{"compound": "WMoGeSi3", "space_group": "Pm", "system": "+1% biaxial strain parallel to (001)", "method": "PET-MAD-S 1.6 (machine-learned potential)", "E(ε) − E(0) [meV atom⁻¹]": 3.695, "average in-plane normal stress (+ tensile, − compressive) [GPa]": 4.265}
{"compound": "CaGaGeH", "space_group": "P3m1", "system": "+2% biaxial strain in the (0001) plane, other dimensions held", "method": "LDA", "E(ε) − E(0) [meV atom⁻¹]": 8.012, "average in-plane normal stress (+ tensile, − compressive) [GPa]": 3.706}